Simulation summary

compound & space group & system & method & remark & result \\
\hline
transfer of one iodine atom from AlI$_{3}$* to the surface, leaving AlI$_{2}$*, on Al/Ir-terminated IrAl(110) at an initial coverage of 3.9 Al* per nm² & - & in-plane cell area 1.02 nm² & optB88-vdW//rev-vdW-DF2 & the same calculation in rev-vdW-DF2 missed its lab check on clean surfaces' barriers; it may split as it lands & E$_{TS}$ − E$_{IS}$, with the adsorbed reactant as initial state 0.05 eV \\
the aqueous cleavage of the Si-O bond of Si(OH)3-OH by F⁻ & - & 6 further explicit waters, etchant at 1 mol/L, an alternative to the lowest path found, associative path & r2SCAN-D4/SMD//B3LYP-D4 & this method missed its lab check & Δ‡G at 25 °C (greatest increase from the reactants or any preceding local minimum) 64.8 kJ/mol \\
amorphous gallium zinc oxide with an atomic Ga:Zn ratio of 1:5 & - & O atom (neighbours Ga at 1.85 Å (which has 4 O), Zn at 1.91 Å (4 O), Zn at 1.98 Å (3 O); 2.44 Å from the defect) at an O vacancy (charge 0; the missing O was bonded to 1 Ga and 3 Zn; nearest metals Zn at 1.3 Å, Zn at 1.6 Å, Zn at 1.8 Å, Ga at 2.3 Å and Zn at 3.3 Å), broadening of 1 eV, energy axis shifted so the ZnO peak matches experiment & LAK with a full core hole on r2SCAN geometries & not checked against measurements; a learned potential made the glass & O K-edge σ$_{abs}$ at peak 1 of 3 1.12 Mb; maximum cross-section σ$_{max}$ of O K-edge absorption peak 2 of 3 0.44 Mb; O K-edge absorption cross section at the 3rd of 3 peaks 0.41 Mb \\
the reaction CH3NH2* → CH2NH2* + H* on Al/Cu-terminated θ-CuAl2(101) & - & - & rev-vdW-DF2 & - & carbon-hydrogen distance in the activated complex (bond being broken) 1.68 Å; absolute value of the transition-state imaginary frequency, frozen slab 1116 1/cm; net Bader charge of the adsorbate at the transition state -0.51 e; ZPE correction to the forward barrier -0.17 eV \\
θ_O = 0.5 ML on W(110), threefold hollow sites, (2×1) & - & band of the Hf-O stretch of O bonded to Hf and two W (mixed with the W-O stretch of O bonded to Hf and two W; one mode per cell) at the reacting site after the step HfCl4 → HfCl3* + Cl*, in-plane cell area of 1.1 nm² & r2SCAN+rVV10 & not checked against measurements; the product may have lower forms & per-cell infrared absorption intensity for light polarized normal to the surface 37 km/mol \\
interstitial oxygen in low-density amorphous InGaZnO$_{4}$ (5.53 g/cm³) & - & at a site where it rests at charge 0 as a peroxide ion, with O bonded to Zn at 2.06 Å, Ga at 2.28 Å, In at 2.38 Å, and O bonded to Zn at 2.01 Å, In at 2.19 Å, Fermi level at the conduction band minimum, against ½O2 & HISS & a learned potential made the glass; not checked against measurements, and a related check on crystals missed; one site in one model & E^f (q = 0) 0.73 eV; E^f (q = -2) -1.85 eV \\
one Se atom on free-standing monolayer h-BN with a single B vacancy whose 3 rim atoms are replaced by O & - & - & HSE06-D3(BJ) on r2SCAN+rVV10 geometries & r2SCAN+rVV10 missed the one such barrier measured; bonds of the sheet break open; the atom probably desorbs more easily than it passes; partly strain, at r2SCAN+rVV10's lattice constant & activation energy for crossing the sheet from the site where it lands 3.65 eV \\
β-silicon nitride & - & carbon-hafnium pair (CSi–HfSi), total magnetic moment 0 μB for q = -2 and 1 μB for q = -3 & HISS & it has rearranged away from the named sites; this method missed its lab check & charge-state transition level (2-/3-) referenced to the VBM 5.21 eV; charge-state transition level (2-/3-) under the CBM 1.41 eV \\
GaF3(01-12) at its fivefold site & - & reaction Ga(OiPr)* + 2 F* → Ga vacancy + GaF2(OiPr)(g) at a top Ga atom (originally bonded to 5 F), 2.01 nm² cell & ωB97M-V//r2SCAN+rVV10 & not checked against measurements & desorption energy of the volatile etch product 5.04 eV \\
oxidation of the Ge-Ge bond in the Ge(OH)$_{3}$-GeH$_{3}$ cluster (a model for germanium) by H$_{2}$O$_{2}$ in the presence of NH$_{3}$ in aqueous medium & - & 3 extra waters included explicitly, relative to the preassociated etchant at 1 M, multistep oxidation path & LC-ωPBE-D3(BJ)/SMD//B3LYP-D4 & this method missed its lab check; the change with temperature is unreliable; ωB97M-V's barriers for Ge and SiGe are far above those from measured etch rates & log10(k$_{Eyring}$/s⁻¹) per bond at 80 °C with 1 mol/L pre-associated etchant -8.3 \\
dissociation of adsorbed SiH$_{4}$ into adsorbed SiH$_{3}$ and adsorbed H on the Si-terminated (011) surface of PtSi (b < a < c setting) precovered with 10.1 F per nm² & - & in-plane cell area 1.58 nm² & harmonic transition-state theory on RPBE//rev-vdW-DF2 & the layer has a lower arrangement that the search missed; the surface itself rearranges; counts from the reactant's rearranged layer; the top may be too high, as its layer is in a higher form than the reactant's; may include a further rebuilding of the surface; the barrier may be too low, as DFT didn't follow the whole path & log10(reaction probability per collision from the gas) at 300 °C, site blocking by the layer ignored -17.9 \\
α-aluminum oxide & R$\bar{3}$c & calcium-for-aluminum substitution (CaAl), charge +2, spin 3/2, about C3 symmetry, nucleus: O with 4 Al at 1.88 to 2.13 Å and 1 O at 2.14 Å, with the most spin, mean of 3 alike & HSE06 & the ground state is unsure & Fermi contact hyperfine coupling a$_{iso}$ of ¹⁷O -19.1 MHz; ¹⁷O anisotropic hfi parameter (A∥ − a)/2 -25.8 MHz; eQV_zz/h at the ¹⁷O nucleus -8.23 MHz; EFG asymmetry parameter η 0.41; atomic spin population (Voronoi partitioning) 0.470 electrons; N$_{s}$↑ − N$_{s}$↓ in the atom's PAW sphere 0.010 electrons \\